First-principles data

We ran SCAN+rVV10 on a neutral germanium monovacancy (next to 2 Ge and 2 Si) in Ge$_{2}$Si$_{3}$ in I$\bar{4}$m2 (supercell of 50 atoms, under silicon-rich conditions) (remark: doubtful: it includes the strain energy of another functional's geometry) and found that its ΔE$_{f}$ is 3.58 eV.
When the VW$_{8}$(110) surface in I4/mmm (t$_{film}$ = 6.6 Å) is calculated with HSEsol (remark: doubtful: it includes the strain energy of another functional's geometry), the γ$_{surf}$ is 4.06 J m-2.
We ran r2SCAN on Fr$_{4}$TlBr$_{5}$ in I4 (remark: doubtful) and found that its directionally averaged hole effective mass (harmonic mean) is 3.075 m₀.
We ran PET-MAD-S 1.6 (machine-learned potential) on CaAuMgZnGa in C2 and found that its Θ$_{D}$ (elastic) is 210.1 K.
When a neutral Si vacancy (site 1 of 4) in Ti5Nb5Si6 in Cm (48-atom cell) is calculated with PBEsol, the electronic density of states near the Fermi level (within about 0.4 eV) is 0.789 states/eV per atom.
When a strontium atom occupying a calcium lattice site in brownmillerite Ca$_{2}$Al$_{2}$O$_{5}$ (1/8 substitution) is calculated with PBEsol+D3(BJ) (remark: doubtful: it includes the strain energy of another functional's geometry), the ΔE$_{sub}$ is 0.48 eV.
We ran HSE06 on a neutral indium monovacancy in Ca$_{5}$Cu$_{2}$In in Fmmm (32-atom supercell, elemental reference states) (remark: doubtful: it includes the strain energy of another functional's geometry) and found that its ΔE$_{f}$ is 1.84 eV.
When a 2D form of monoclinic Sb₂SSeTe in Cm (2 layers thick) is calculated with rVV10 (remark: doubtful), the E$_{vac}$ − E$_{CBM}$ is 5.40 eV.
When BiSbAs$_{2}$Se$_{2}$ in C2/m is calculated with rev-vdW-DF2 (remark: doubtful: the cell and its end members may not have kept one structure), the BiAsSe–SbAsSe mixing energy (C2/m endmembers as reference) is 2.435 meV per atom.
We ran PBEsol on the ScCo$_{4}$Sn$_{2}$Ge$_{4}$(001) surface in I$\bar{4}$2m (t$_{film}$ = 8.3 Å) and found that its γ$_{surf}$ is 1.48 J m-2.
When a tungsten atom occupying a nickel lattice site (site 1 of 2) in T′-La$_{4}$Ni$_{3}$O$_{8}$ (1/6 substitution) is calculated with r2SCAN, the electronic density of states near the Fermi level (within about 0.4 eV) is 0.137 states/eV per atom, the spin polarization around the Fermi energy is -3.30 % and the total spin magnetic moment of the cell is 7.282 μ_B.
We ran r2SCAN+SOC on a neutral Ca vacancy (site 2 of 3) in SrCa6Mg2 in P4/mmm (36-atom cell, from the pure elements) (remark: doubtful: it includes the strain energy of another functional's geometry) and found that its ΔE$_{f}$ is 1.11 eV.